| Formula | Case | Theory | Remark | Result |
|---|---|---|---|---|
| baddeleyite-type hafnium dioxide | F_O center, charge -1, on the O site with 3 Hf at 2.04 to 2.14 Å, atom: Hf with 6 O at 2.07 to 2.28 Å and 1 F at 2.24 Å, 2.2 Å from the defect | HSE06 ΔSCF on r²SCAN geometries | such values missed their lab check, which had only other elements; the frozen core may make Hf's shifts 10 to 20% too large | ΔBE(Hf 4f) vs. defect-free bulk -2.15 eV |
| O* + HI* → I* + OH* on Mo(110) | - | harmonic transition-state theory on rev-vdW-DF2 | this method missed its lab check on barriers | lg(k_f/s⁻¹) at 200 °C, site-normalised, unit coverages 11.8; lg(k_f/s⁻¹) at 300 °C, site-normalised, unit coverages 11.9; lg(k_f/s⁻¹) at 400 °C, site-normalised, unit coverages 12.1; log10 of the site-normalized backward rate constant in s⁻¹ at unit coverages, 300 °C 1.7 |
| clean tantalum (110) surface | ordered monolayer of the phosphonic acid C8H19O3P (R-PO(OH)2 → RPO3H* + ½ H2, R = octyl) | BEEF-vdW on rev-vdW-DF2 geometries | not checked against measurements; a small difference, which magnifies errors | ΔE_rxn per additional molecule for a coverage change from 3.72 to 4.35 nm⁻² (exothermic if negative) -4.3 eV; ΔE_rxn per additional molecule for a coverage change from 4.35 to 5.21 nm⁻² (exothermic if negative) -0.7 eV |
| amorphous form of In2O3 | O atom (bonded to 4 In at 2.17 to 2.27 Å), quenched sample no. 4, free of defects | r²SCAN with semicore states | such values missed their lab check; a learned potential made the glass | electric quadrupole coupling constant C_Q of the O-17 nucleus 2.59 MHz |
| (110)-oriented rutile TiO2 with a bare surface | reaction Ti(hfac)* + Hhfac(g) → Ti(hfac)2* + H* (on O) at a top Ti atom (originally bonded to 5 O), 1.15 nm² supercell | rev-vdW-DF2//r²SCAN+rVV10 | not checked against measurements; a state may be metastable; sensitive to the slab's thickness | reaction energy of the ligand's uptake -0.50 eV |
| bare m-ZrO2(-111) surface | surface Zr atom (bonded to 6 O, and to F of the adsorbate; 1.6 Å below the adsorbate-free surface's top heavy atom; one of 3 alike) beside reacted NF3 (split into NO (with O from the slab, with no bond to the surface) and 3 × F (on Zr)), surface concentration Γ = 0.75 nm⁻² | r²SCAN+rVV10 | other products may be lower | shortest Zr–O bond length 2.03 Å; largest bond length d(Zr–O) 2.25 Å; r(Zr_surf–F_ads) 2.17 Å |
| reaction Rh(C2H4)2Cp(g) + 9 HCOOH(g) → Rh(s) + 18 CO(g) + 31/2 H2(g) | - | ωB97M-V with measured sublimation enthalpies | this method missed its lab check | ΔH(298 K) of reaction 12.89 eV |
| Pt(111) with 3.7 Cl per nm² on its terrace | etch step *PtCl + *Cl → PtCl2(g) (the Pt is an adatom, and takes Cl from the terrace), 1.07 nm² cell | r²SCAN+rVV10 | not checked against measurements; a higher saddle may lie on the way; its electronic state is in doubt; the saddle may be that of another motion | activation energy 0.14 eV; backward barrier from the adsorbed product state 0.39 eV |